First-principles data

Task: estimate the r2SCAN+rVV10 result for the reaction O-H* + SiCl4 → O-SiCl3* + HCl on amorphous HfO$_2$ with 6.7×10¹⁴ OH/cm² (1.19 nm² cell) (remark: one patch of a glass that a learned potential made).
Answer: length of the new Si-O bond in the product 1.57 Å